β-Si3N4(0001) with 6.0 NH2 and 6.0 NH per nm², surface N atom (bonded to 2 H and Si, and to Cr of the adsorbate; donating an H bond to N; level with the adsorbate-free surface's top heavy atom) beside the adsorbed product of the step Cr(CO)6 → Cr(CO)5* + CO, coverage 0.67 per nm² / HSE06 ΔSCF on r²SCAN+rVV10 geometries (remark: its lab check passed, but had no case like this; the product may have lower forms) / BE(N 1s) relative to E_vac of the surface prior to adsorption (single-line experimental calibration) 402.38 eV / N 1s relative binding energy (substrate line set to zero) 1.95 eV
anatase TiO2(001) hydroxylated to 4.7 terminal OH groups/nm², N atom (bonded to H, N and C) of intact adsorbed benzotriazole, adsorbed at an areal density of 0.78/nm² / HSE06 ΔSCF on r²SCAN+rVV10 geometries (remark: its lab check passed, but had no case like this; the real surface's full reconstruction is left out) / BE(N 1s) relative to E_vac of the surface prior to adsorption (single-line experimental calibration) 406.88 eV